DFT results

## Sc6FeTe2 (P-62m)
r2SCAN results
elastic constant C11: 124 GPa
elastic constant C12: 56.2 GPa
elastic constant C13: 43.9 GPa
elastic constant C33: 103 GPa
elastic constant C44: 57.6 GPa

## CH5B9Br5Cs (P4/nmm)
r2SCAN+rVV10 results
pressure derivative of the band gap: -81.0 meV/GPa
computed hydrostatic deformation potential of the gap (dE_g/dlnV): 0.99 eV
computed volume deformation potential of the minimum direct band gap: 1.28 eV
bulk modulus B: 12.2 GPa

## strontium gadolinium tantalate (C2/m)
r2SCAN results
spin splitting between the valence band edges: 0.26 eV
opposite-spin conduction band edge above the CBM: 0.22 eV

## CaCo2(P2O7)2 (P1)
r2SCAN+U results
elastic constant C44: 45.3 GPa
elastic constant C55: 59.6 GPa
elastic constant C66: 38.1 GPa
elastic constant C14: 0.5 GPa
elastic constant C15: 4.5 GPa
elastic constant C16: 12.3 GPa

## Nb5Mo4Ir (P4/mmm)
r2SCAN results
hyperbolic bandwidth: 0.00 eV
interband ε2 averaged over 800–2500 nm: 68

## Ca8Ga3 (P-1)
r2SCAN results
shortest Ca–Ga bond length: 3.04 Å

## HfZn2In (P4/mmm)
r2SCAN results
In 5p orbital occupancy per atom: 2.8
occupied In 5p band centre relative to EF: -3.38 eV

## UVP (Pnma)
r2SCAN results
μ0M: 0.31 T
spin polarisation at the Fermi level: -11 %

## La2PdCu6Al3 (P2/m)
r2SCAN results
hyperbolic bandwidth: 0.00 eV
interband ε2 averaged over 800–2500 nm: 43

## Sr2Ca2As2O (I4/mmm)
r2SCAN+rVV10 shifted to the HSE06 gap results
n(E ⊥ c) at 589 nm: 2.96
refractive index nc at 589 nm: 2.83

## CaZn4Sn3 (P4/mmm)
r2SCAN results
volume per atom: 23 Å³/atom

## Ti3PdN (I4/mcm)
r2SCAN results
imaginary part of the interband dielectric function at 0.5 eV: 35
imaginary part of the interband dielectric function at 0.75 eV: 33
imaginary part of the interband dielectric function at 1 eV: 36
imaginary part of the interband dielectric function at 1.25 eV: 31
imaginary part of the interband dielectric function at 1.5 eV: 26
imaginary part of the interband dielectric function at 2 eV: 16